{"compound": "rhombohedral ordered Mg0.4Cd0.6S(11-20)", "space_group": "No. 166", "system": "film thickness 5.6 Å", "method": "PBEsol+D3(BJ)", "work function [eV]": 4.6}